Computed values

Q: What does HSE06 on r²SCAN geometries give for an O atom (bonded to 3 In; 3.50 Å from the defect) at interstitial H (charge -1; as a hydroxyl; nearest metals Zn at 2.4 Å, Ga at 2.5 Å, In at 2.5 Å, In at 2.8 Å and Ga at 3.2 Å) in amorphous InGaZnO4 with a low mass density of 5.53 g cm⁻³ (remark: such values missed their lab check; a learned potential made the glass; metals trap two of the electrons, and in HSE06 such forms are almost never as stable as charge +1; includes a lasting rearrangement of the glass)?
A: The ¹⁷O quadrupole coupling constant (C_Q) is 5.36 MHz.